When LaAlTeO6 [P312] is calculated with r2SCAN meta-GGA, the ρ_calc is 5.54 g cm⁻³, the E_compound − E_competing phases is -25 meV atom⁻¹ and the cohesive energy (E_coh) is 5.57 eV atom⁻¹. When Ti4BN3 [Pm-3m] is calculated with r2SCAN meta-GGA, the ρ_calc is 5.14 g cm⁻³, the cohesive energy (E_coh) is 6.54 eV atom⁻¹ and the N(E_F) is 0.334 per eV per atom. We ran r2SCAN meta-GGA on BiScTe3 [R3m] and found that its ρ_calc is 6.33 g cm⁻³, its E_compound − E_competing phases is 26 meV atom⁻¹ and its cohesive energy (E_coh) is 3.46 eV atom⁻¹. When monoclinic Hf3As [C2/c] is calculated with r2SCAN meta-GGA, the ρ_calc is 12.71 g cm⁻³, the E_compound − E_competing phases is -42 meV atom⁻¹, the cohesive energy (E_coh) is 6.21 eV atom⁻¹ and the N(E_F) is 0.50 per eV per atom. When ilmenite KSbO3 is calculated with r²SCAN+rVV10, the ρ_calc is 4.57 g cm⁻³ and the cohesive energy (E_coh) is 4.29 eV atom⁻¹. When monoclinic MnCo5Ga4 [C2/m] is calculated with r2SCAN meta-GGA, the ρ_calc is 8.88 g cm⁻³, the E_compound − E_competing phases is 2 meV atom⁻¹, the cohesive energy (E_coh) is 4.03 eV atom⁻¹ and the N(E_F) is 0.44 per eV per atom. We ran r²SCAN+rVV10 on tetragonal CaNi2As2 [I4/mmm] and found that its ρ_calc is 6.33 g cm⁻³, its E_compound − E_competing phases is -23 meV atom⁻¹, its cohesive energy (E_coh) is 4.37 eV atom⁻¹ and its N(E_F) is 0.46 per eV per atom. We ran r2SCAN meta-GGA on triclinic Gd8Al7SiO24 [P-1] and found that its ρ_calc is 7.51 g cm⁻³, its E_compound − E_competing phases is 61 meV atom⁻¹, its cohesive energy (E_coh) is 6.74 eV atom⁻¹ and its N(E_F) is 0.48 per eV per atom.